DFT results

HSE predicts that substitutional indium on the yttrium site in rhombohedral YOF (R-3m, rhombohedral) (remark: this charge state isn't settled) has a nearest-neighbour In–O distance, charge state -2 of 2.45 angstrom and an In off-site displacement, q = -2 of 0.03 angstrom.